First-principles data

A neutral Sn-on-Li antisite in LiPd2Sn (Fm-3m) (32-atom cell) was studied in DFT (LDA), where its electronic DOS in a window of about ±0.4 eV centered on the Fermi energy equals 0.387 states/eV per atom.
The Br(S) defect (next to 3 V) in VWS4 (P-6m2) (25% Br substitution) was studied in DFT (LDA) (remark: doubtful: the average over energy may be far from the value at the Fermi level itself, and can even change the other way), where its electronic DOS in a window of about ±0.4 eV centered on the Fermi energy equals 0.131 states/eV per atom.
Within PBE+D3(BJ), NbScS2Se2 (P3m1) (remark: doubtful) is found to have an electronic DOS in a window of about ±0.4 eV centered on the Fermi energy of 0.736 states/eV per atom.
Within revPBE, Br substituting for Te (next to 3 W) in TaWTe4 (P-6m2) (under -3% of biaxial strain in the (0001) plane, 25% Br) (remark: doubtful) is found to have an electronic DOS in a window of about ±0.4 eV centered on the Fermi energy of 0.874 states/eV per atom.
Within DFT-r2SCAN, the In(Pb) defect in PbTaS2 (P63/mmc) (on 1 of 8 sublattice sites) (remark: doubtful) is found to have an electronic DOS in a window of about ±0.4 eV centered on the Fermi energy of 0.309 states/eV per atom.
Within DFT (LDA), W4Ge3Si5 (Amm2) is found to have an electronic DOS in a window of about ±0.4 eV centered on the Fermi energy of 0.185 states/eV per atom.
Within DFT-PBEsol, Ag substituting for Pd in C15 Laves phase BaPd2 (Fd-3m) (1 in 16) (remark: doubtful) is found to have an electronic DOS in a window of about ±0.4 eV centered on the Fermi energy of 0.335 states/eV per atom.
The Sc(Zr) defect in Mo4ZrHf (F-43m) (on 1 of 4 sublattice sites) was studied in optB88-vdW, where its electronic DOS in a window of about ±0.4 eV centered on the Fermi energy equals 0.640 states/eV per atom.
NiPtCo (P3m1) was studied in DFT-PBEsol, where its electronic DOS in a window of about ±0.4 eV centered on the Fermi energy equals 1.190 states/eV per atom, its electron spin polarization in an energy window around EF equals -63.80 %, its Voigt–Reuss–Hill shear modulus equals 114.3 GPa, its Young's modulus E in the Hill approximation equals 296.8 GPa, its second-order elastic constant C11 equals 441.6 GPa and its second-order elastic constant C12 equals 173.4 GPa.
Within DFT-PBEsol, NiPtCoFe (Pmmm) is found to have an electronic DOS in a window of about ±0.4 eV centered on the Fermi energy of 0.846 states/eV per atom, an electron spin polarization in an energy window around EF of -38.52 % and a highest spin moment of any atom of 2.847 μB.
The neutral V(Cu) defect (site 2 of 3) in eta2-CuAl (30 atoms per supercell) was studied in DFT-PBEsol (remark: doubtful), where its electronic DOS in a window of about ±0.4 eV centered on the Fermi energy equals 0.210 states/eV per atom.
The neutral Ru(Bi) defect in RuBiO3 (R3c) (30 atoms per supercell) was studied in DFT-PBE, where its electronic DOS in a window of about ±0.4 eV centered on the Fermi energy equals 0.608 states/eV per atom.